Computed values

formula & symmetry & case & theory & remark & result \\
\hline
Os & P6₃/mmc, #194 & vacancy-trapped oxygen, O neighboring 3 Os, incl. vacancy formation, μ_O from O₂(g) & r2SCAN & not checked against measurements & solution energy (without zero-point energy) 2.33 eV; solution energy (with zero-point energy) 2.38 eV \\
gaseous InMe(nPr) & - & name: methyl(propyl)indium & ωB97M-V without VV10//ωB97X-D3(BJ) & - & dipole moment 0.51 D \\